Computed values

With HSE06, we obtain for BaS2 (barium disulfide) in Immm, #71 (biaxially strained by +2.4% in the (010) plane) a maximum distance from S to its first-shell neighbors of 2.089 Å and a lattice strain Δd/d0 of the (010) planes of -1.751 %.
With PBEsol, we obtain for AgMnInS3 in P1, #1 a maximum distance from S to its first-shell neighbors of 2.519 Å.